Simulation summary

PET-OMat-S (machine-learned potential) predicts that Pb10Mg2Te5Se6S in I4mm has a highest phonon frequency at q = 0 for the cell used in the calculation of 279.3 1/cm.
SevenNet-0 (machine-learned potential) predicts that Pb4SeTeS2 in Cmmm has a highest phonon frequency at q = 0 for the cell used in the calculation of 179.3 1/cm.
SevenNet-0 (machine-learned potential) predicts that Mg4PdPtH8 in Cmmm has a highest phonon frequency at q = 0 for the cell used in the calculation of 2257 1/cm and a mixing energy relative to Mg<sub>2</sub>PdH<sub>4</sub> and Mg<sub>2</sub>PtH<sub>4</sub> in the I4/mmm structure of 1.665 meV per atom.
PET-OMat-S (machine-learned potential) gives orthorhombic Nd-Pd-Pb compound NdPdPb₂ in No. 63 a highest phonon frequency at q = 0 for the cell used in the calculation of 180.4 1/cm.
MACE-MPA-0 (machine-learned potential) predicts that monoclinic Cr<sub>2</sub>NbTaHf<sub>2</sub>N<sub>6</sub> in C2 has a highest phonon frequency at q = 0 for the cell used in the calculation of 560.1 1/cm and a mixing energy relative to HfNbCrN<sub>3</sub> and HfTaCrN<sub>3</sub> in the C2/m structure of 2.075 meV per atom.
DFT (r2SCAN) gives monoclinic Sc<sub>2</sub>Y<sub>4</sub>O<sub>9</sub> in P2<sub>1</sub>/c a highest phonon frequency at q = 0 for the cell used in the calculation of 764.8 1/cm.
DFT (PBEsol) predicts that orthorhombic LiNa<sub>3</sub>S<sub>4</sub> in C222 has a highest phonon frequency at q = 0 for the cell used in the calculation of 486.4 1/cm and a mixing energy relative to LiS and NaS in the I4/mmm structure of 13.09 meV per atom.
CHGNet 0.3.0 (machine-learned potential) gives monoclinic VNbCa<sub>3</sub>O<sub>8</sub> in Cm a highest phonon frequency at q = 0 for the cell used in the calculation of 846.4 1/cm.
SevenNet-l3i5 (machine-learned potential) predicts that Ca2Ag2BiSb in Pmc21 has a highest phonon frequency at q = 0 for the cell used in the calculation of 156.4 1/cm and a mixing energy relative to CaAgSb and CaAgBi in the Pnma structure of 1.674 meV per atom.
SevenNet-0 (machine-learned potential) gives Rb2ZrBr5Cl in I4mm a highest phonon frequency at q = 0 for the cell used in the calculation of 279.9 1/cm and a mixing energy relative to Rb<sub>2</sub>ZrBr<sub>6</sub> and Rb<sub>2</sub>ZrCl<sub>6</sub> in the Fm-3m structure of -0.197 meV per atom.
PET-OMat-S+D3(BJ) (machine-learned potential) predicts that monoclinic As<sub>2</sub>Te<sub>2</sub>S in C2/m has a highest phonon frequency at q = 0 for the cell used in the calculation of 253.1 1/cm and a mixing energy relative to As<sub>2</sub>Te<sub>3</sub> and As<sub>2</sub>S<sub>3</sub> in the C2/m structure of 38.26 meV per atom.
PET-MAD-S 1.6 (machine-learned potential) predicts that orthorhombic Li<sub>3</sub>NaPo<sub>4</sub>Se<sub>4</sub>S<sub>4</sub> in C222 has a highest phonon frequency at q = 0 for the cell used in the calculation of 264.2 1/cm and a mixing energy relative to NaPoSeS and LiPoSeS in the I-4m2 structure of -0.102 meV per atom.
bond-order (force field) gives cubic Cd<sub>4</sub>Te<sub>3</sub>Se in P-43m a highest phonon frequency at q = 0 for the cell used in the calculation of 204.4 1/cm and a mixing energy relative to CdSe and CdTe in the F-43m structure of 9.449 meV per atom.
PET-OMAD-S (machine-learned potential) gives monoclinic AgNa<sub>5</sub>As<sub>2</sub>S<sub>8</sub> in Pm a highest phonon frequency at q = 0 for the cell used in the calculation of 420.3 1/cm and a mixing energy relative to Ag<sub>3</sub>AsS<sub>4</sub> and Na<sub>3</sub>AsS<sub>4</sub> in the Pmn21 structure of 6.786 meV per atom.
DFT (PBEsol) predicts that tetragonal AlAuSe<sub>2</sub> in I-42d has a highest phonon frequency at q = 0 for the cell used in the calculation of 344.0 1/cm.
EAM (force field) gives tetragonal Co<sub>8</sub>WMoTa<sub>10</sub> in I4/mmm a highest phonon frequency at q = 0 for the cell used in the calculation of 230.1 1/cm and a mixing energy relative to Ta<sub>5</sub>MoCo<sub>4</sub> and Ta<sub>5</sub>WCo<sub>4</sub> in the P4/mmm structure of 0.056 meV per atom.